Calculated properties

crystal; space group; case; method; remark; total magnetic moment per atom [Bohr magnetons per atom]
Ni4Ag3; I4/mmm; -; PBEsol+SOC; -; 0.29
CoPt6Fe5; Cmmm; -; OFR2; -; 1.58
V3SnO8; P2; biaxial ε_∥ = +1.5%, (100) plane; r²SCAN; -; 0.25
LaCoSi2; Cmcm; -; vdW-DF-C09; -; 0.09
MnGeN2; R-3m; -; v2-sregTM; not the ground state; 0.00
Ni4Au3; I4/mmm; ferromagnetic; LDA; -; 0.27
VPtSSe3; P3m1; lattice parameters set to TaPtSSe3 values; HSE06+D3(BJ); -; 0.17
Mn2GeSe4; I-42m; -; MVS; -; 0.00
UIr3B2; P6/mmm; -; r²SCAN; -; 0.35
Co5CuAl4; P4/mmm; P = 5 GPa; PBEsol+SOC; -; 0.07
NbMnRuGa; F-43m; -4.5% biaxial strain in the (001) plane, other dimensions held; LDA; -; 0.08
Cu4AlGaO7; P63/mmc; -; revTPSS; -; 0.27